Computed values

hexagonal Y3Ni2RuAl3 (space group P-62m, no. 189) / r2SCAN / mass that the first step takes up as Mg: 1.9 %
Ni2Si/ZnTe(001) interface / r2SCAN / interface energy: 1.62 J/m²
TiSi2 on InAs(001) / r2SCAN with HSE06 band edges (remark: this method failed a lab check: a barrier's change between two contacts on one III–V crystal; this method failed a lab check: a barrier's change between two nitrides or other such compounds on Si or Ge) / electron barrier: -0.467 eV / hole barrier: 0.717 eV
NaCl(100)/Si(111) heterojunction, coincidence cell 4 / r2SCAN+rVV10 with HSE06 band edges / valence offset (film less substrate): -4.24 eV / conduction offset (film less substrate): 1.33 eV
Ga(100)/InAs(111)A interface, coincidence cell 2 / r2SCAN+rVV10 with HSE06 band edges (remark: this method failed a lab check: a barrier's change between two metals on one substrate) / electron barrier: -0.143 eV / hole barrier: 0.434 eV
Ti(0001)/ZnSiN2(120) / r2SCAN+rVV10 / shortest distance across: 1.89 Å / interface dipole: 0.0924 eV
CaCl2(010)/KCl(100) / r2SCAN+rVV10 / work of separation: 0.182 J/m² / shortest distance across: 2.82 Å / interface dipole: 1.09 eV
F-43m AlAs(110) on P-3m1 Cs2PtC2(10-10) / r2SCAN+rVV10 / work of separation: 0.325 J/m² / shortest distance across: 3.71 Å / interface dipole: 2.53 eV
BaSe(100)/Sr2Sn(100) heterojunction / r2SCAN+rVV10 with HSE06 band edges / valence offset (film less substrate): -2.55 eV / conduction offset (film less substrate): -0.414 eV
orthorhombic MgHg2ZnS4 (space group Pmn2_1, no. 31), carriers: electrons / HSE06 with spin-orbit coupling where it matters, over all directions / mean electron mass: 0.18 m_e
InxGa1−xAs (x = 0.5625)/In0.625Al0.0625Ga0.3125As heterojunction on a (001) InP substrate / HSE06+SOC / electron barrier from the first layer into the second: 0.00961 eV / hole barrier from the first layer into the second: 0.0190 eV / computed first layer's gap: 0.601 eV / computed second layer's gap: 0.630 eV
Fm-3m Pt(111) on R-3 In6WO12(0001) / r2SCAN+rVV10 with HSE06 band edges (remark: this method failed a lab check: a barrier's change between two metals on one substrate) / electron barrier: 1.01 eV / hole barrier: 2.71 eV
monolayer Bi2Te3 on Pt(110) / r2SCAN+rVV10 (remark: the sheet didn't stay whole) / unrelaxed work of separation: 3.49 J/m² / spacing: 1.58 Å / work function of the contact: 5.59 eV / change of vacuum level on adding the sheet: -0.844 eV
PbF2(111)/InSe(0001) [P6_3/mmc] heterojunction / r2SCAN+rVV10 with HSE06 band edges / valence offset (film less substrate): -2.05 eV / conduction offset (film less substrate): 2.26 eV
In0.375Ga0.625As0.8125P0.1875/AlAs1−xPx (x = 0.25) heterojunction on a (001) GaAs substrate / HSE06+SOC / electron barrier from the first layer into the second: 0.208 eV / hole barrier from the first layer into the second: 0.695 eV / computed first layer's gap: 1.04 eV / computed second layer's gap: 1.94 eV
MoN electrode on a-HfSiO4 / r2SCAN (remark: a learned potential made the glass) / work function of the parted electrode: 4.01 eV / unrelaxed work of separation: 1.44 J/m²
Cr2O3(01-12)/BiGaO3(100) heterojunction, coincidence cell 3 / r2SCAN+rVV10 with HSE06 band edges / valence offset (film less substrate): 0.216 eV / conduction offset (film less substrate): 1.82 eV
tetragonal NaLiSrSiO4 (space group I-4, no. 82) / r2SCAN / net moment: 0.00 μB/atom
YAs/BeTe(001) interface / r2SCAN with HSE06 band edges (remark: this method failed a lab check: a barrier's change between two contacts on one III–V crystal; this method failed a lab check: a barrier's change between two nitrides or other such compounds on Si or Ge) / electron barrier: 1.53 eV / hole barrier: 0.877 eV
ZnGa2O4(111)/6H SiC(0001)B / r2SCAN+rVV10 / work of separation: 3.32 J/m² / shortest distance across: 1.68 Å / interface dipole: -2.93 eV
BaO(100)/BaWO4(001) heterojunction / r2SCAN+rVV10 with HSE06 band edges / valence offset (film less substrate): 2.39 eV / conduction offset (film less substrate): -0.595 eV
Ge0.875Sn0.125/Si0.21875Ge0.65625Sn0.125 on Ge0.885Sn0.115(001) / HSE06+SOC / electron barrier from the first layer into the second: 0.273 eV / hole barrier from the first layer into the second: 0.121 eV / computed first layer's gap: 0.277 eV / computed second layer's gap: 0.670 eV
Fm-3m NbN(100) on I4/mmm TiH2(112), fit 2 / r2SCAN+rVV10 / work of separation: 2.63 J/m² / shortest distance across: 2.01 Å / contact potential: -0.119 eV
NaBiO3(0001)/rhombohedral Ga2O3(01-12) / r2SCAN+rVV10 / work of separation: 0.651 J/m² / shortest distance across: 1.99 Å / interface dipole: -2.17 eV